compound	space group	theory	result
triclinic C9H7NaO7	P-1, #2	r2SCAN+rVV10	main component V_zz of the EFG tensor at Na -0.66 ×10²¹ V/m²; η of the EFG at Na 0.51; modulus of the sodium nuclear quadrupole coupling e²Qq/h 1.66 MHz; highest ν_NQR(Na) 0.866 MHz
Mg14GaSn	Amm2	r²SCAN	main component V_zz of the EFG tensor at Ga 4.66 ×10²¹ V/m²; η of the EFG at Ga 0.08; modulus of the gallium nuclear quadrupole coupling e²Qq/h 19.3 MHz; highest ν_NQR(Ga) 9.64 MHz
monoclinic Rb3BAs2	C2/c, #15	r2SCAN+rVV10	main component V_zz of the EFG tensor at B -2.59 ×10²¹ V/m²; η of the EFG at B 0.01; modulus of the boron nuclear quadrupole coupling e²Qq/h 2.54 MHz; highest ν_NQR(B) 1.27 MHz; main component V_zz of the EFG tensor at As -2.68 ×10²¹ V/m²; η of the EFG at As 0.31
CsScAmSe5	Cmcm	r2SCAN+rVV10	main component V_zz of the EFG tensor at Cs 5.86 ×10²¹ V/m²; η of the EFG at Cs 0.31; modulus of the cesium nuclear quadrupole coupling e²Qq/h 0.486 MHz; highest ν_NQR(Cs) 0.103 MHz; main component V_zz of the EFG tensor at Sc 1.01 ×10²¹ V/m²; η of the EFG at Sc 0.60
monoclinic CaMgMnO4F	C2/c, #15	r2SCAN+U	main component V_zz of the EFG tensor at F -3.54 ×10²¹ V/m²; η of the EFG at F 0.61
tetragonal ordered Sr2Sb0.5As0.5	P4/mmm, #123	r2SCAN+rVV10	main component V_zz of the EFG tensor at Sr -0.52 ×10²¹ V/m²; η of the EFG at Sr 0.34; modulus of the strontium nuclear quadrupole coupling e²Qq/h 3.83 MHz; highest ν_NQR(Sr) 0.632 MHz; main component V_zz of the EFG tensor at Sb 0.21 ×10²¹ V/m²; η of the EFG at Sb 0.00
orthorhombic Y2MoO5	Pnma, #62	r2SCAN+U	main component V_zz of the EFG tensor at Y 6.73 ×10²¹ V/m²; η of the EFG at Y 0.40; main component V_zz of the EFG tensor at Mo 10.2 ×10²¹ V/m²; η of the EFG at Mo 0.16; modulus of the molybdenum nuclear quadrupole coupling e²Qq/h 5.44 MHz; highest ν_NQR(Mo) 1.62 MHz
tetragonal HfCo4Al8	I4/mmm, #139	r²SCAN	main component V_zz of the EFG tensor at Hf 7.96 ×10²¹ V/m²; η of the EFG at Hf 0.00; modulus of the hafnium nuclear quadrupole coupling e²Qq/h 649 MHz; highest ν_NQR(Hf) 139 MHz; main component V_zz of the EFG tensor at Co -2.59 ×10²¹ V/m²; η of the EFG at Co 0.89
orthorhombic MoNiRh2	Pmmn, #59	r²SCAN	main component V_zz of the EFG tensor at Mo 2.39 ×10²¹ V/m²; η of the EFG at Mo 0.32; modulus of the molybdenum nuclear quadrupole coupling e²Qq/h 1.27 MHz; highest ν_NQR(Mo) 0.374 MHz; main component V_zz of the EFG tensor at Ni -2.73 ×10²¹ V/m²; η of the EFG at Ni 0.81
Ca4GaSn	C2/c	r²SCAN	main component V_zz of the EFG tensor at Ga 8.79 ×10²¹ V/m²; η of the EFG at Ga 0.53; modulus of the gallium nuclear quadrupole coupling e²Qq/h 36.3 MHz; highest ν_NQR(Ga) 19.0 MHz; main component V_zz of the EFG tensor at Sn 13.6 ×10²¹ V/m²; η of the EFG at Sn 0.33
AgAl2O2(PO4)	C2/c	r²SCAN	main component V_zz of the EFG tensor at Ag -6.39 ×10²¹ V/m²; η of the EFG at Ag 0.86; main component V_zz of the EFG tensor at Al -1.79 ×10²¹ V/m²; η of the EFG at Al 0.54; modulus of the aluminum nuclear quadrupole coupling e²Qq/h 6.34 MHz; highest ν_NQR(Al) 1.81 MHz
trigonal La2Ag6In	P-3m1, #164	r²SCAN	main component V_zz of the EFG tensor at La -1.96 ×10²¹ V/m²; η of the EFG at La 0.00; modulus of the lanthanum nuclear quadrupole coupling e²Qq/h 9.79 MHz; highest ν_NQR(La) 2.10 MHz; main component V_zz of the EFG tensor at Ag 3.89 ×10²¹ V/m²; η of the EFG at Ag 0.51